DFT results

Al_2 cluster on the clean α-Al2O3(0001) surface, adsorbed without reacting with the surface
functional: rev-vdW-DF2
remark: the same calculation in r2SCAN+rVV10 missed its lab check
energy of the heaped or upright form less the flat-lying form: -0.12 eV

Sb3 cluster on W(110), adsorbed without reacting with the surface
functional: PBEsol
remark: the same calculation in r2SCAN+rVV10 missed its lab check
energy of the heaped or upright form less the flat-lying form: 3.04 eV

adsorbed silver cluster of 6 atoms on graphene, adsorbed without reacting with the surface
functional: r2SCAN+rVV10
remark: this method missed its lab check
energy of the heaped or upright form less the flat-lying form: 0.12 eV

W_2 supported on CH3-passivated Si(111), every top-layer Si atom capped by a single CH3, adsorbed without reacting with the surface
functional: r2SCAN+rVV10
remark: this method missed its lab check
energy of the heaped or upright form less the flat-lying form: -0.05 eV

Ag6 cluster on Ru(0001), adsorbed without reacting with the surface
functional: PBEsol
remark: the same calculation in r2SCAN+rVV10 missed its lab check
energy of the heaped or upright form less the flat-lying form: 0.70 eV

Ru_6 cluster on the clean m-ZrO2(-111) surface, adsorbed without reacting with the surface
functional: HSE06+D3(BJ)//r2SCAN+rVV10
remark: the same calculation in r2SCAN+rVV10 missed its lab check; the program warned about an electronic state; the flat form isn't level
energy of the heaped or upright form less the flat-lying form: -0.90 eV

Cu5 cluster on Ti(0001), adsorbed without reacting with the surface
functional: r2SCAN+rVV10
remark: this method missed its lab check; a larger cell may hold a lower, longer shape; the slab's magnetism may be an artefact
energy of the heaped or upright form less the flat-lying form: 1.11 eV

Ir6 cluster adsorbed on clean IrO2(110), adsorbed without reacting with the surface
functional: r2SCAN+rVV10
remark: this method missed its lab check; may include a change of the surface itself; the thin slab distorts
energy of the heaped or upright form less the flat-lying form: -0.14 eV

Cu6 cluster adsorbed on clean GaN(10-10), adsorbed without reacting with the surface
functional: HSE06+D3(BJ)//r2SCAN+rVV10
remark: the same calculation in r2SCAN+rVV10 missed its lab check
energy of the heaped or upright form less the flat-lying form: -0.12 eV

Mo_n (n = 4) on bare rutile-phase TiO2(110), adsorbed without reacting with the surface
functional: PBEsol
remark: the same calculation in r2SCAN+rVV10 missed its lab check; depends on the slab's thickness
energy of the heaped or upright form less the flat-lying form: 0.40 eV

monolayer WSe2 with an adsorbed In_3 cluster, adsorbed without reacting with the surface
functional: rev-vdW-DF2
remark: the same calculation in r2SCAN+rVV10 missed its lab check
energy of the heaped or upright form less the flat-lying form: 0.33 eV

Ta_5 cluster on the clean m-HfO2(-111) surface, adsorbed without reacting with the surface
functional: r2SCAN+rVV10
remark: this method missed its lab check
energy of the heaped or upright form less the flat-lying form: -1.08 eV

6-atom Cu cluster on β-Si3N4(0001) with 6.0 Si-H and 6.0 NH per nm², adsorbed without reacting with the surface
functional: rev-vdW-DF2
remark: the same calculation in r2SCAN+rVV10 missed its lab check; rests on an intact structure that is metastable against reacting with the surface; the flat form isn't level
energy of the heaped or upright form less the flat-lying form: -0.47 eV

Au_3 adsorbed on NH-for-N substituted TiN(111) (the next N layer fully replaced by NH), adsorbed without reacting with the surface
functional: PBEsol
remark: the same calculation in r2SCAN+rVV10 missed its lab check; an idealized termination
energy of the heaped or upright form less the flat-lying form: 0.56 eV

Ir_5 cluster on α-cristobalite SiO2(101) (4.9 NH2/nm²), adsorbed without reacting with the surface
functional: r2SCAN+rVV10
remark: this method missed its lab check; may include a change of the surface itself; rests on an intact structure that is metastable against reacting with the surface; the surface is metastable, as it has a lower form
energy of the heaped or upright form less the flat-lying form: -0.49 eV

Ru5 cluster on Ta(110), adsorbed without reacting with the surface
functional: PBEsol
remark: the same calculation in r2SCAN+rVV10 missed its lab check
energy of the heaped or upright form less the flat-lying form: 2.86 eV

monolayer MoS2 with an adsorbed Ru_3 cluster, adsorbed without reacting with the surface
functional: r2SCAN+rVV10
remark: this method missed its lab check
energy of the heaped or upright form less the flat-lying form: 0.41 eV

a 6-atom Cu cluster on bare WC(0001), ending in W, unreacted with the surface
functional: r2SCAN+rVV10
remark: this method missed its lab check; a larger cell may hold a lower, longer shape
energy of the heaped or upright form less the flat-lying form: 0.80 eV

Ru4 cluster adsorbed on clean ZrN(100), adsorbed without reacting with the surface
functional: RPBE
remark: the same calculation in r2SCAN+rVV10 missed its lab check
energy of the heaped or upright form less the flat-lying form: -0.03 eV

5-atom Cu cluster on bare hexagonal La2O3(0001), adsorbed without reacting with the surface
functional: rev-vdW-DF2
remark: the same calculation in r2SCAN+rVV10 missed its lab check
energy of the heaped or upright form less the flat-lying form: 0.03 eV

Cu4 cluster adsorbed on clean GaAs(110), adsorbed without reacting with the surface
functional: rev-vdW-DF2
remark: the same calculation in r2SCAN+rVV10 missed its lab check; an atom lies within the surface; rests on an intact structure that is metastable against reacting with the surface; the flat form isn't level
energy of the heaped or upright form less the flat-lying form: -0.06 eV

W_2 cluster on the clean α-MoO3(010) surface, adsorbed without reacting with the surface
functional: HSE06+D3(BJ)//r2SCAN+rVV10
remark: the same calculation in r2SCAN+rVV10 missed its lab check; a much lower form may have been missed; the program warned about an electronic state
energy of the heaped or upright form less the flat-lying form: 4.18 eV

Pt_2 cluster adsorbed on Pt(111), adsorbed without reacting with the surface
functional: PBEsol
remark: the same calculation in r2SCAN+rVV10 missed its lab check
energy of the heaped or upright form less the flat-lying form: 2.16 eV

2-atom Mn nanocluster on ML h-BN, adsorbed without reacting with the surface
functional: HSE06+D3(BJ)//r2SCAN+rVV10
remark: the same calculation in r2SCAN+rVV10 missed its lab check; the program warned about an electronic state
energy of the heaped or upright form less the flat-lying form: 1.22 eV

Cu_n cluster (n = 5) adsorbed on a 1T-phase HfS2 monolayer, adsorbed without reacting with the surface
functional: PBEsol
remark: the same calculation in r2SCAN+rVV10 missed its lab check; the flat form isn't level
energy of the heaped or upright form less the flat-lying form: -0.37 eV

3-atom Ru cluster on bare β-Mo2N(001), adsorbed without reacting with the surface
functional: RPBE
remark: the same calculation in r2SCAN+rVV10 missed its lab check; rests on an intact structure that is metastable against reacting with the surface; the heaped form may be barely stable, or a saddle
energy of the heaped or upright form less the flat-lying form: 1.30 eV

Al_5 on β-Mo2N-structured tetragonal W2N(001), bare surface, adsorbed without reacting with the surface
functional: RPBE
remark: the same calculation in r2SCAN+rVV10 missed its lab check; the surface is metastable, as it has a lower form
energy of the heaped or upright form less the flat-lying form: 0.80 eV

Ti_5 cluster on bare TaN(100) with a distorted cubic structure of the substrate, adsorbed without reacting with the surface
functional: PBEsol
remark: the same calculation in r2SCAN+rVV10 missed its lab check; a larger cell may hold a lower, longer shape; rests on an intact structure that is metastable against reacting with the surface; a soft, vacancy-free slab, unlike the real crystal
energy of the heaped or upright form less the flat-lying form: 0.31 eV

monolayer WS2 with an adsorbed Mo_3 cluster, adsorbed without reacting with the surface
functional: r2SCAN+rVV10
remark: this method missed its lab check; the flat form isn't level
energy of the heaped or upright form less the flat-lying form: -0.02 eV

a 5-atom Ni cluster on Rh(111), unreacted with the surface
functional: r2SCAN+rVV10
remark: this method missed its lab check; the slab's magnetism may be an artefact
energy of the heaped or upright form less the flat-lying form: 0.78 eV

Ni6 cluster on Al(111), adsorbed without reacting with the surface
functional: r2SCAN+rVV10
remark: this method missed its lab check; a larger cell may hold a lower, longer shape; rests on an intact structure that is metastable against reacting with the surface
energy of the heaped or upright form less the flat-lying form: 0.53 eV

monolayer MoSe2 with an adsorbed Cu_4 cluster, adsorbed without reacting with the surface
functional: HSE06+D3(BJ)//r2SCAN+rVV10
remark: the same calculation in r2SCAN+rVV10 missed its lab check
energy of the heaped or upright form less the flat-lying form: 0.06 eV